Nb$_{4}$Zn [Fmmm, #69] by MACE-MPA-0 (machine-learned potential) → volume 17.5 Å³ per atom
Y2TaNbO8 [P2] by SevenNet-0 (machine-learned potential) → softest optical mode frequency at q = 0 (negative if unstable) 110.5 1/cm
Ti$_{3}$W$_{3}$Al$_{2}$C$_{4}$ [P3m1, #156], uniaxial [0001] strain of +1.6% by DFT-PBEsol → volume 12.1 Å³ per atom
Ba$_{3}$La$_{6}$CoIr$_{2}$ [P$\bar{3}$1m, #162] by DFT-r2SCAN → volume 39.3 Å³ per atom
Ta$_{2}$WMoN$_{4}$ [P3m1, #156] by DFT-r2SCAN → ΔH$_{f}$ -0.82 eV/atom
Ti$_{2}$ZrSnS$_{8}$ [P2/m, #10] by r2SCAN+rVV10 → density 3.656 g/cc, average nearest-neighbor distance 2.463 Å, lattice parameter a 5.822 Å, unit cell dimension b 7.104 Å, c 6.173 Å, angle β between the conventional lattice vectors a and c 90.39 °
HfTi2SSe5 [P3m1] by HSE06+D3(BJ) (remark: doubtful) → calculated E$_{g}$^dir 0.641 eV
Zr2PdSi2 [Immm], +3% uniaxial strain along [010], other dimensions held by optB88-vdW → electronic density of states near the Fermi level (within about 0.2 eV) 0.693 states/eV per atom
Mg2Sc3AlO8 [R-3m] by rigid-ion Morse (force field) → Voigt–Reuss–Hill shear modulus 72.60 GPa, VRH-averaged elastic modulus E 190.6 GPa, second-order elastic constant C$_{11}$ 272.8 GPa, second-order elastic constant C$_{12}$ 124.8 GPa, second-order elastic constant C$_{13}$ 109.0 GPa, second-order elastic constant C$_{33}$ 291.5 GPa
WCoNi2Al4 [P4/mmm] by DFT-r2SCAN → density 7.641 g/cc, average nearest-neighbor distance 2.527 Å, lattice parameter a 3.872 Å, c 6.784 Å, average of the 12 shortest interatomic distances from the W site 2.696 Å
lithium osmium bromide LiOsBr₆ [R-3m, #166], 1 GPa by DFT-PBEsol → volume 30.9 Å³ per atom
Li6UO6 [R-3m], +3% biaxial strain in the (0001) plane, other dimensions held by r2SCAN+D4 (remark: without LO-TO splitting) → highest optical phonon frequency at Γ 696 1/cm